Calculated properties

When copper(I) borate (Cu₃BO₃) [R3̄c, #167] is calculated with DD-r2SCANH with spin-orbit coupling, the theoretical energy gap is 2.27 eV.
We ran HSE06 on TlInPO₅H [Pna2₁, #33] and found that its theoretical energy gap is 4.83 eV.
When TaCu₂LiS₄ [P4̄2m, #111] is calculated with HSE06, the theoretical energy gap is 2.90 eV.
When orthorhombic perovskite ferrous titanate is calculated with r2SCAN+U, the theoretical energy gap is 1.48 eV.
We ran HSE06 on SnNi₂Sc₂Te [P4̄m2, #115] and found that its theoretical energy gap is 0.19 eV.
We ran HSE06 on Mg₃Pb₂Ca₂Tl₂Ge₄Se₁₆ [I4̄2d, #122] and found that its theoretical energy gap is 2.38 eV.
We ran HSE06 on ordered Mg₀.₅Cd₀.₅SiAs₂ [I4̄, #82] and found that its theoretical energy gap is 1.88 eV.
When CuScO2 [P3m1] is calculated with r2SCAN+U, the theoretical energy gap is 2.35 eV. As measured, CuScO2 (phase not stated) has an optical gap of 3.3 eV.
When lead(II) selenide (PbSe) [Cmcm, #63] is calculated with rev-vdW-DF2, the theoretical energy gap is 0.72 eV. When PbSe (phase not stated) is measured, the band gap is 0.27 eV (300 K, direct, at L point).
We ran r2SCANh on Ga₂₀CdP₂₀S [P3, #143] and found that its theoretical energy gap is 2.28 eV.
We ran HSE06+D3 on Cu2VTe2 [P-3m1] and found that its theoretical energy gap is 1.55 eV.
We ran optB86b-vdW on galena (lead sulphide) and found that its theoretical energy gap is 0.41 eV. In experiments on it, the band gap is 0.41 eV (direct).
We ran HSE06 on BeYSiN₃ [Cc, #9] and found that its theoretical energy gap is 2.84 eV.
We ran HSE06+D3 on nickel dichloride (NiCl₂) [P3̄m1, #164] and found that its theoretical energy gap is 4.24 eV. Measurements on NiCl2 (R-3m) find a band gap of 4.7 eV.
When IrGe₂ [Cmce, #64] is calculated with r2SCAN+rVV10, the theoretical energy gap is 0.00 eV.
We ran HSE06 on SnAu₂BaTe₄ [P4̄2₁c, #114] and found that its theoretical energy gap is 1.38 eV.
We ran HSE06 on Rh₂B [P4₂/mnm, #136] and found that its theoretical energy gap is 0.00 eV.
We ran HSE06 on GdAlWO6 [Pna21] and found that its theoretical energy gap is 4.82 eV.
We ran r2SCAN on AuYLaLiO₆ [P2₁, #4] and found that its theoretical energy gap is 2.30 eV.
We ran r2SCAN on K2BaBeI6 [Cmc21] and found that its theoretical energy gap is 4.27 eV.
When BiTcPaLi [F4̄3m, #216] is calculated with HSE06, the theoretical energy gap is 0.50 eV.
When Bi₂SiTeO₈ [P1̄, #2] is calculated with HSE06, the theoretical energy gap is 4.07 eV.
We ran HSE06 on MgP₈N₁₄ [Cmcm, #63] and found that its theoretical energy gap is 5.34 eV.
We ran HSE06 on GaCs₂P [P6̄2m, #189] and found that its theoretical energy gap is 0.00 eV.
When GaNbSi [Cmcm, #63] is calculated with r2SCAN, the theoretical energy gap is 0.00 eV.
When Ti₅O₁₂S [P1̄, #2] is calculated with HSE06, the theoretical energy gap is 3.85 eV.
When GaCsTe₂ [C2/m, #12] is calculated with DD-RSH-CAM with spin-orbit coupling, the theoretical energy gap is 2.71 eV.
We ran r2SCAN on W₇Sc₈Gd₈TeO₄₈ [P1, #1] and found that its theoretical energy gap is 2.90 eV.
When ordered Hg₀.₅Zn₀.₅Se [I4̄2d, #122] is calculated with r2SCAN, the theoretical energy gap is 0.44 eV.
When CdAlAsTe [P3m1] is calculated with HSE06, the theoretical energy gap is 1.07 eV.
When MgCaBaTe₃ [Pnma, #62] is calculated with r2SCAN, the theoretical energy gap is 1.95 eV.
We ran HSE06 on Sr3Co(CN)3 [P63/m] and found that its theoretical energy gap is 1.69 eV.